DFT results

Crystal, System, Functional, Remark, Result
amorphous HfO2 with 6.7 OH/nm², "reaction HfCl4 → HfCl3* + Cl* at a full inhibitor layer of 3-hexyne (bound by hexyne + H* → C6H11*; 2.5 per nm²), 1.19 nm² cell", optB88-vdW//r2SCAN+rVV10, not checked against measurements; includes a rearrangement of the surface; one patch of a glass that a learned potential made, reaction energy (from the separated reactants to the adsorbed products) -1.17 eV
gas-phase dissociative electron attachment e⁻ + WO2(OH)(OtBu) → WO2(OH)⁻ + OtBu, -, r2SCAN-D4//ωB97X-D3(BJ), not checked against measurements, thermochemical threshold energy at 0 K 2.85 eV